{"compound": "Ni3Ti-type TiPd3", "method": "r²SCAN", "rms Fermi velocity [10⁵ m/s]": 3.09}
{"compound": "Lu2Ir2Te", "space_group": "R-3m", "method": "r²SCAN", "rms Fermi velocity [10⁵ m/s]": 3.58, "intermediate-to-minimum plasma frequency ratio": 1.0}
{"compound": "RuRhP2", "space_group": "P21/m", "method": "r²SCAN", "rms Fermi velocity [10⁵ m/s]": 6.21}
{"compound": "TiRh", "space_group": "Cmcm", "method": "r²SCAN", "rms Fermi velocity [10⁵ m/s]": 2.62}
{"compound": "TaMn2B4", "space_group": "Immm", "method": "r²SCAN", "rms Fermi velocity [10⁵ m/s]": 4.75, "majority-minus-minority spin difference in the squared Drude plasma frequency Δ(ω_p²) [eV²]": -2.0}
{"compound": "NbPS", "space_group": "Immm", "method": "r²SCAN", "rms Fermi velocity [10⁵ m/s]": 3.19, "maximum-to-minimum plasma frequency ratio": 1.80}
{"compound": "PdBe", "space_group": "P213", "method": "r²SCAN", "rms Fermi velocity [10⁵ m/s]": 5.38}
{"compound": "CoNi4Ga6", "space_group": "P4/mmm", "method": "r²SCAN", "rms Fermi velocity [10⁵ m/s]": 5.20, "maximum-to-minimum plasma frequency ratio": 1.09}